Computed values

scheelite SrWO4 was studied in a calculation of effective masses (r²SCAN on HSE06's structure, without spin-orbit coupling), where its direction-averaged hole mass equals 3.70 mₑ, its electron DOS mass equals 3.51 mₑ, its m*_e along the lightest axis equals 2.33 mₑ, its electron effective mass in the heaviest direction equals 9.37 mₑ, its splitting between the lowest and next conduction bands at the conduction band minimum equals 0.36 eV and its m*_DOS,h equals 6.82 mₑ.